formula  system  theory  remark  result
C-type yttria  yttrium-site vanadium, on the Y site with 6 O neighbours at a mean 2.28 Å, net spin 0 μB at charge +2 and 1 μB at charge +1  r2SCAN + one-dimensional multiphonon theory with HSE06 coupling  other routes probably dominate; such values missed their lab check badly, and real capture can be far faster  direct NMP electron capture cross section, 300 K, charge state +2 1.6e-20 cm²
baddeleyite-type hafnia  F_i-Ca_Hf associate, charge -3, atom: F with 2 Hf at 2.20 to 2.21 Å, 7 O at 2.35 to 2.73 Å and 1 Ca at 2.47 Å, part of the defect  HSE06 ΔSCF on r2SCAN geometries  such values missed their lab check, which had only other elements  ΔEB(F 1s) relative to F_O (q = +1) -2.64 eV
cubic indium(III) oxide  point defect Co_In, charge -1, spin 3/2, on the In site with 6 O at a mean 2.19 Å, about C2 symmetry, nucleus: Co with 6 O at 2.09 to 2.24 Å, part of the defect and with the most spin  r2SCAN on HSE06 geometries  -  Voronoi spin population of the atom 2.708 electrons
gas-phase dissociation SeMe(tBu)⁺ → SeMe + tBu⁺  -  ωB97M-V//ωB97X-D3(BJ)  not checked against measurements  fragmentation energy at 0 K 1.12 eV